DFT results

According to r²SCAN, triclinic Ba₄BiAu₇F₃₂ (space group P1, #1) has a formation energy of -2.2 eV atom⁻¹.
According to r²SCAN, a (001) slab of tetragonal LaMnCuP₂ (space group I4̄m2, #119) (slab: large) has a r²SCAN ΔE_ads(O) of -1.07 eV.
According to r²SCAN, a (100) slab of G-phase Ti₆Ni₁₆Ge₇ (treated as non-magnetic) has a surface energy σ of 2.2 J m-2.
According to r²SCAN, K3In2Te4 (space group P-1) has an atomic volume of 43 Å3/atom.